DFT results

We ran r2SCAN + transition-state theory on H interstitial defect in a low-density amorphous InGaZnO₄ network (5.53 g cm⁻³) (168-atom sample no. 6) (remark: a learned potential made the glass; not checked against measurements) and found that its isotope ratio of diffusion coefficients D_H/D_D at T = 100 °C is 5.0.